Computed values

Within EAM (force field), Fe2Pt3Ni3 [P4mm] (+2% uniaxial strain along [001]) is found to have an E(ε) − E(0) of 0.670 meV per atom and a uniaxial stress (+ tensile, − compressive) of 0.879 GPa.
Within WC, LaH$_{2}$F [P6/mmm] (+1.6% uniaxial deformation along [11$\bar{2}$0], cell otherwise fixed) is found to have an E(ε) − E(0) of 1.237 meV per atom and a uniaxial stress (+ tensile, − compressive) of 1.679 GPa.
Within CHGNet 0.3.0 (machine-learned potential), VNbSe$_{4}$ [Cmmm] ((001)-plane biaxial strain: +1%) is found to have an E(ε) − E(0) of 1.752 meV per atom and an average in-plane stress (σ$_{xx}$ + σ$_{yy}$)/2 (tensile > 0) of 1.348 GPa.
Within LDA, Cu$_{2}$InGaSe$_{4}$ [I$\bar{4}$] (+3% [001]/[100] shear strain) is found to have an E(ε) − E(0) of 2.370 meV per atom and a τ$_{shear}$ of 1.147 GPa.